Calculated properties

Q: What does DFT-LDA give for orthorhombic FeMn₅Sn₂ (Amm2, orthorhombic) (+1.2% biaxial strain in the (010) plane)?
A: The magnetic moment per atom is 1.56 μB/atom.